With HSE06, we obtain for tetragonal Pd4Ag3Ga (I4/mmm) a density of states N(E) averaged over approximately EF ± 0.2 eV of 0.211 states/eV per atom.
With r²SCAN-L, we obtain for hexagonal BaPdGa (P6_3/mmc) a density of states N(E) averaged over approximately EF ± 0.4 eV of 0.820 states/eV per atom.
With PBEsol, we obtain for orthorhombic Ti5VRh6 (Immm) a lowest zone-centre optic mode frequency (negative when imaginary) of 68.53 cm^-1.
With BEEF-vdW, we obtain for trigonal ScPd2In2 (P-3m1) a computed band gap of 0.00 eV.
With LDA, we obtain for a neutral V_S center in orthorhombic gallium(II) sulfide (Pnnm) (64-atom supercell, S-rich conditions) (remark: doubtful: it includes the strain energy of another functional's geometry) a formation enthalpy of 3.09 eV.
With MACE-MPA-0 (machine-learned potential), we obtain for a Mg_In center in hexagonal Ti2InN (P6_3/mmc) (site fraction 1/8) a ΔE_sub of 0.32 eV.
With LDA, we obtain for trigonal FeNiTe (P-3m1) a M_orb for the most magnetic atomic species of 0.050 μB and an isotropic Poisson ratio (VRH) of 0.337.
With HSE06, we obtain for a Mo_Al center in B2 ruthenium aluminide (Pm-3m) (site fraction 1/16) a ΔE_sub of 0.15 eV.
Calculations on a Sb_Mg center in ringwoodite (magnesium orthosilicate) (site fraction 1/16) with r2SCAN yield a lattice parameter a of 8.159 angstrom, an average distance from the dopant site to its 6 nearest neighbors of 2.307 angstrom and a change in average atomic volume of 3.633 %.
Calculations on O substituting for N in Na3N (Pm-3m) (1 in 8) with MACE-MPA-0 (machine-learned potential) yield a ΔE_sub of -4.30 eV.
Calculations on a neutral Zr vacancy (next to 7 Cu) in Zr4CoCu3 (Pmm2) (32-atom cell, from the pure elements) with PBEsol yield a formation enthalpy of 2.86 eV.
Calculations on a neutral O vacancy (site 9 of 12) in BaPdI4O12 (P1) (36-atom cell) with HSE06 yield an average outward breathing displacement of the defect's nearest neighbours of -0.001 angstrom and a maximum change in position of a host atom of 0.320 angstrom.